{"formula": "a-SiO2 with a surface OH coverage of 4.1 per nm²", "case": "(cyclopentadienyl)tris(dimethylamido)hafnium adsorbed on a full inhibitor layer of (dimethylamino)trimethylsilane (bound by SiMe3(NMe2) + H* → SiC3H9* + C2H7N; 2.8 per nm²), 1.45 nm² cell", "xc": "ωB97M-V//r2SCAN+rVV10", "remark": "not checked against measurements; one patch of a glass that a learned potential made; the slab has a lower form", "molecular adsorption energy, E(surface + molecule) − E(surface) − E(molecule) [eV]": -0.77}
{"formula": "a-Si3N4 surface bearing 4.3 NH2 groups and 4.3 NH groups per nm²", "case": "hydridodimethylaluminium adsorbed, 1.16 nm² cell", "xc": "rev-vdW-DF2//r2SCAN+rVV10", "remark": "not checked against measurements; one patch of a glass that a learned potential made; the slab has a lower form", "molecular adsorption energy, E(surface + molecule) − E(surface) − E(molecule) [eV]": -1.70}
{"formula": "bare Ru(0001)", "case": "HfCl4 adsorbed on a full inhibitor layer of (dimethylamino)trimethylsilane (bound by SiMe3(NMe2) → SiC5H14N* + ½ H2; 1.9 per nm²), less one molecule per cell,, 1.57 nm² cell", "xc": "optB88-vdW//r2SCAN+rVV10", "remark": "not checked against measurements", "molecular adsorption energy, E(surface + molecule) − E(surface) − E(molecule) [eV]": -2.72}